With r²SCAN, we obtain for the iridium 4f core state in pyrochlore bismuth iridate (reference: iridium, in space group 225) a Fermi-level-referenced binding energy (BE) of 61.24 eV, a XPS chemical shift of 0.44 eV, an initial-state component of the XPS chemical shift of 0.18 eV and a core-hole screening contribution to the binding energy shift of 0.26 eV.
Calculations on electrons in Sr2ZnAsN [P21/m] with r2SCAN + spin-orbit coupling (remark: The undoped crystal's own electrons and holes change the coefficient by 10 μV/K or more up to 10¹⁸ per cm³ at 900 K, and the second set's often at heavier doping and lower temperature too. Those values hang on the gap, and on giving electrons and holes the same relaxation time. r2SCAN usually makes a gap too narrow. HSE06 gives these bands a gap of 1.50 eV) yield a S at carrier concentration 1e+18 cm⁻³ and T = 600 K of -676 μV/K, a S at carrier concentration 1e+19 cm⁻³ and T = 600 K of -478 μV/K, a S at carrier concentration 1e+20 cm⁻³ and T = 600 K of -282 μV/K and a S at carrier concentration 1e+21 cm⁻³ and T = 600 K of -106 μV/K.
With PBEsol + spin-orbit coupling, we obtain for Ca4Ir7Sb6 [Im-3m] a superconducting gap parameter Δ of 0.029 meV, a London magnetic penetration depth of 120 nm, a coherence length ξ of 1200 nm, a phonon-enhanced Sommerfeld coefficient of 27 mJ/(K² mol of formula units), a sum of the spin-up and spin-down DOS at the Fermi energy of 0.49 per eV per atom and a free-carrier plasma frequency of 1.9 eV.
Calculations on mobile electrons in Hf2ZrNiPd3As4 [Pm] with r2SCAN + spin-orbit coupling (remark: The undoped crystal's own electrons and holes change the coefficient by 10 μV/K or more up to 10²⁰ per cm³ at 300 K, up to 10²¹ at 600 K and up to 10²¹ at 900 K, and the second set's often at heavier doping and lower temperature too. Those values, of which some even have their sign reversed, hang on the overlap, and on giving electrons and holes the same relaxation time. r2SCAN can close a real gap. HSE06 gives these bands no gap) yield a S at carrier concentration 1e+18 cm⁻³ and T = 300 K of -5 μV/K, a S at carrier concentration 1e+19 cm⁻³ and T = 300 K of -5 μV/K, a S at carrier concentration 1e+20 cm⁻³ and T = 300 K of -10 μV/K and a S at carrier concentration 1e+21 cm⁻³ and T = 300 K of -25 μV/K.